DFT results

monoclinic InGaZnO$_{4}$ in P2/m, monoclinic, Fe-for-Ga substitution ($\mathrm{Fe_{Ga}}$), with its cations ordered, net spin 4 μB at charge +1 and 5 μB at charge 0
functional: DFT (r2SCAN)
remark: such values missed their lab check
effective harmonic phonon energy of the q = +1 potential energy curve in the +1/0 configuration coordinate diagram: 42 meV
lattice relaxation energy in charge state 0, starting from the relaxed structure of charge state +1: 0.99 eV
HR factor, q = 0, starting at the q = +1 geometry: 21
effective harmonic phonon energy of the q = 0 potential energy curve in the +1/0 configuration coordinate diagram: 42 meV

hydroxylated monoclinic HfO2(001), with 7.6 bridging OH per nm², surface O atom (bonded to 2 Hf, and to Hf of the adsorbate; 0.2 Å below the adsorbate-free surface's top heavy atom) beside the adsorbed product of the step O-H* + HfCl4 → O-HfCl3* + HCl, coverage 0.95 per nm²
functional: r2SCAN ΔSCF on r2SCAN+rVV10 geometries
remark: its lab check passed, but had no case like this; the product may have lower forms
E$_{B}$(O 1s) (adsorbate-free surface E$_{vac}$ = 0, calibrated to one experimental line): 535.48 eV
O 1s CLS relative to the substrate component: 0.18 eV
ΔBE_initial(O 1s) vs. substrate peak: 0.05 eV
ΔBE_final(O 1s) vs. substrate peak: 0.13 eV

polar orthorhombic Hf$_{0.5}$Zr$_{0.5}$O$_{2}$ (space group Pca2₁), (111) film at -3% biaxial strain, one quasi-random Hf16Zr16O64 cell, single domain, axis 1 the long one and 3 along the polarization as counted from fluorite
functional: DFT (PBEsol)
remark: not checked against measurements
second-order elastic constant C11: 443 GPa
second-order elastic constant C22: 409 GPa
second-order elastic constant C33: 374 GPa
second-order elastic constant C23: 140 GPa
second-order elastic constant C13: 147 GPa
second-order elastic constant C12: 194 GPa

dried amorphous SiO2, with strained, exposed Si and 1.4 free OH per nm², Ge2H6 adsorbed, 1.45 nm² cell
functional: HSE06-D3(BJ)//r2SCAN+rVV10
remark: not checked against measurements; one patch of a glass that a learned potential made; the slab has a lower form
energy change on adsorption of the intact molecule (negative if bound): -0.69 eV

Pca2₁ Hf$_{0.5}$Zr$_{0.5}$O$_{2}$ with 6.25% La on cation sites, compensated by vacancies on 1.56% of O sites, (001) film at -2% biaxial strain, one quasi-random Hf15Zr15La2O63 cell, uniform polarization reversal with oxygen crossing the cation planes, through Pbcm
functional: r2SCAN+rVV10
volume per cation site at the transition state: 33.02 Å3
calculated bandgap energy (at the transition state): 3.96 eV

Ru self-diffusion along the coincidence interface of Ru(0001) with Ti(0001), matched at 16:13 surface cells, rotated by 13.9°, Ti strained by 2.2% and 2.2%
functional: DFT (r2SCAN)
remark: this method missed its lab check; an idealized interface; metastable, as the host can rebuild around the defect
vacancy migration barrier along [2$\bar{1}$$\bar{1}$0] (Ru vacancy): 1.34 eV
vacancy migration barrier along [01$\bar{1}$0] (Ru vacancy): 1.34 eV
self-interstitial migration barrier along [2$\bar{1}$$\bar{1}$0] (Ru): 0.63 eV
self-interstitial migration barrier along [01$\bar{1}$0] (Ru): 0.63 eV

dissociation of adsorbed N₂H₄ into 2 adsorbed NH₂ on Mo(110) at a Cp precoverage of 1.7 nm⁻², slab cell with a surface area of 1.75 nm²
functional: RPBE//rev-vdW-DF2
remark: not checked against measurements
ΔE$_{rxn}$ (species adsorbed separately): -2.66 eV

Al at the Σ27 (115) symmetric tilt grain boundary (tilt axis [1$\bar{1}$0]) in fcc Cu, one solute atom per 1.00 nm²
functional: DFT (PBEsol)
remark: the same calculation in r2SCAN missed its lab check
E$_{seg}$,min (from a bulk Cu substitutional site, negative if bound): -0.14 eV

Si DB with Si_2O backbonding near the interface of HfO$_{2}$/SiO$_{2}$/Si(001), 0.6 Å into the Si from interface 1, the upper (001) face of Si against SiO2, total charge 0, reaction: Si-H → bare Si + H on a nearby anion
functional: HISS + transition-state theory with a kT/h prefactor
remark: one path at one site in one model; the same calculation in HSE06 missed its lab check
order of magnitude, log10(k/s⁻¹), of the forward rate with zero-point vibrational energy correction at 125 °C: -32.5
order of magnitude, log10(k/s⁻¹), of the forward rate with zero-point vibrational energy correction at 400 °C: -13.7

gaseous Fe(CO)3(OH2), name: aquatricarbonyliron
functional: B2GP-PLYP-D3(BJ)//ωB97X-D3(BJ)
remark: not checked against measurements; spin-contaminated
vertical ionization energy: 6.93 eV
vertical electron affinity (VEA): 0.34 eV

the gas-phase dissociation GeOCl → GeCl + O
functional: PBE0-D3(BJ)//ωB97X-D3(BJ)
remark: not checked against measurements
bond dissociation energy (BDE) at 0 K: 3.98 eV

aqueous oxidation of the Si-H bond of Si(OSiH3)(SiH3)2-H (a cluster model of silicon's native oxide) by peracetic acid, 3 further explicit waters, etchant at 1 mol/L, multistep oxidation
functional: ωB97M-V/SMD//B3LYP-D4
remark: this method missed its lab check; the change with temperature is unreliable
activation free energy at 80 °C (largest rise from the reactants or any earlier minimum): 117.0 kJ/mol
log₁₀(k$_{TST}$/s⁻¹) per bond (80 °C, [etchant] = 1 M): -4.4

Al,Ti-codoped t-HfO$_{2}$ (P42/nmc) with 12.5% Al and 6.25% Ti on the cation sublattice and 3.12% of O sites vacant for charge compensation, stress-free, one quasi-random Hf26Al4Ti2O62 cell
functional: hybrid DFT (HSE06)
remark: the same calculation in r2SCAN+rVV10 missed its lab check; the tetragonal cell is distorted, and is tetragonal only on average
mean static dielectric constant at fixed strain: 26.6
smallest principal component of the clamped static dielectric tensor: 19.1
middle principal static relative permittivity at fixed strain: 27.7
maximum principal static dielectric constant, strain-clamped: 33.1

m-ZrO$_{2}$, atom: O with 3 Zr at 2.05 to 2.16 Å
functional: r2SCAN ΔSCF
remark: such values missed their lab check
O 1s core-level shift with respect to the site-averaged pristine bulk value: -0.22 eV

the aqueous cleavage of the Si-O bond of Si(OSiH3)(OH)F-OSiH3 (a cluster model of SiO2) by HF, 3 further explicit waters, etchant at 1 mol/L, associative path
functional: B3LYP-D4/C-PCM
remark: this method missed its lab check
free energy rise between the two structures that determine the ωB97M-V barrier (25 °C): 50.8 kJ/mol

O$_{2}$ dissociation (O$_{2}$* → 2 O*) on Rh(111) with 1.3 preadsorbed acac ligands per nm², 1.57 nm² cell, acac: acetylacetonate
functional: RPBE//rev-vdW-DF2
remark: the clean surface's value is doubtful; the clean surface's cell may differ in width
ΔE$_{a}$,app (covered − clean), with gas-phase reference states: -0.04 eV

SiCl$_{2}$F$_{2}$* dissociation into SiCl$_{2}$F* and F* on the Si-terminated C49-TiSi$_{2}$(021) surface (a < c < b)
functional: harmonic transition-state theory on optB88-vdW//rev-vdW-DF2
remark: the same calculation in rev-vdW-DF2 missed its lab check on barriers
log10 k$_{fwd}$ (s⁻¹) at 200 °C: 3.2
log10 k$_{fwd}$ (s⁻¹) at 300 °C: 4.8
log10 k$_{fwd}$ (s⁻¹) at 400 °C: 5.9
300 °C reverse rate constant per site at unit coverages, log10(k/s⁻¹): 0.7
log10 of the reaction probability per gas-surface collision at 300 °C: -8.3

gas-phase ion-pair formation e⁻ + AgCl(PMe3) → AgCl⁻ + PMe3⁺ + e⁻
functional: PBE0-D3(BJ)//ωB97X-D3(BJ)
remark: not checked against measurements
thermochemical threshold at 0 K: 7.96 eV

the gas-phase reaction MoF5(NEt2) → MoF5 + NEt2
functional: PBE0-D3(BJ)
remark: not checked against measurements
BDE at 298 K: 192.5 kJ/mol
ΔS(298 K, 1 bar) for the reaction: 207 J/(mol K)

gaseous CoH2, name: cobalt dihydride
functional: ωB97M-V//ωB97X-D3(BJ)
remark: not checked against measurements; lacks the spin-orbit correction
vertical ionization energy: 10.13 eV

amorphous 4:2:3 indium-gallium-zinc oxide, O atom (bonded to 2 In, 1 Ga and 1 Zn; 2.28 Å from the defect) at an O vacancy (charge 0; the missing O was bonded to 2 In and 2 Ga; nearest metals Ga at 1.5 Å, Ga at 1.9 Å, In at 2.4 Å, In at 2.5 Å and Zn at 3.5 Å)
functional: LAK on r2SCAN geometries
remark: such values missed their lab check; a learned potential made the glass; it may ionize in a larger cell
¹⁷O C_Q: 2.03 MHz

bare W(110), tetrakis(dimethylamido)hafnium adsorbed on a full inhibitor layer of hexafluoroacetylacetone (enol) (bound by Hhfac → C5HO2F6* + ½ H2; 2.0 per nm²), less one molecule per cell,, 1.48 nm² cell
functional: rev-vdW-DF2//r2SCAN+rVV10
remark: not checked against measurements
energy change on adsorption of the intact molecule (negative if bound): -1.17 eV

monoclinic MoO$_{2}$I$_{2}$ in C2/c, monoclinic
functional: r2SCAN+rVV10//rev-vdW-DF2
remark: not checked against measurements; has imaginary modes; its phonons are doubtful
harmonic-phonon ΔH$_{f}$ at 298 K relative to Mo(s), O$_{2}$(g) at 1 bar and I2(g) at 1 bar: -1.385 eV atom⁻¹

amorphous 1:3:6 indium-gallium-zinc oxide, O atom (bonded to 2 Ga and 1 Zn; 3.22 Å from the defect) at interstitial H (charge +1; as a hydroxyl; nearest metals Ga at 2.4 Å, In at 2.6 Å, In at 2.6 Å, Zn at 2.7 Å and Zn at 2.9 Å)
functional: DFT (r2SCAN)
remark: such values missed their lab check; a learned potential made the glass
¹⁷O C_Q: 5.01 MHz
asymmetry parameter of the nuclear quadrupole interaction: 0.65